monoclinic Mo₄S₅Se₃ (Pm); PBE+D3(BJ); enthalpy of formation: -0.88 eV per atom
cubic Sr₂HfZrO₆ (strontium hafnium zirconium oxide) (Fm3̄m), pressurized to 3 GPa; GGA-PBEsol; computed VBM–CBM gap: 3.43 eV
cubic barium zinc tungstate (Fm3̄m), +2.4% uniaxial strain parallel to [110]; LDA; computed direct gap E_g,dir: 3.068 eV
orthorhombic lithium manganate (Imma); PET-OMat-S (machine-learned potential) (remark: not the ground state); lowest optical phonon frequency at Γ (imaginary shown as negative): 117.2 1/cm
Ag2AuAl (P3m1), at 2.5 GPa; r²SCAN; cell volume per atom: 16.5 Å³/atom
trigonal GeSi₃O₈ (P3m1); MACE-MPA-0 (machine-learned potential); enthalpy of formation: -2.64 eV per atom
tetragonal intermetallic Li₂SrGa₂ (I4/mmm); GGA-PBE; DOS near E_F (about ±0.2 eV): 0.310 states/eV per atom; shear modulus (VRH average): 17.20 GPa; Hill Young's modulus E_H: 43.31 GPa; elastic constant C11: 77.66 GPa; elastic constant C12: -8.46 GPa; elastic constant C13: 18.29 GPa
monoclinic Sc₂InAlGaN₅ (Cm), under biaxial strain of +3% in the (001) plane, other dimensions fixed; SevenNet-0 (machine-learned potential); E_strained − E_unstrained: 26.00 meV per atom; mean in-plane stress σ_∥ (positive = tensile): 11.41 GPa